formula, space group, system, method, longest distance from Cu to its first shell of neighbours [Å], strain normal to the (100) plane [%]
monoclinic InCu7O4, "P2/m, no. 10", +3% isotropic strain within the (100) plane, PBE, 1.906, -5.031